First-principles data

* amorphous SiO2 with 4.1 OH per nm², band of the skeletal bend at CH bonded to two C and Hf (mixed with the skeletal bend at Hf bonded to five C and three O; bend of CH bonded to two C and Hf; 2 modes per cell) at the reacting site after the step O-H* + (O)2Hf(C5H5)(NMe2)* → (O)3Hf(C5H5)* + HNMe2 (earlier: HfCp(NMe2)3 binds at O-H and loses NMe2 as HNMe2, then the grafted group loses NMe2 as HNMe2 to another O-H), 1.5 nm² cell: PBEsol (remark: not checked against measurements; one small patch, and a learned potential made the glass; the product may have lower forms) absolute IR intensity A per cell (E-field perpendicular to the surface) 0.3 km/mol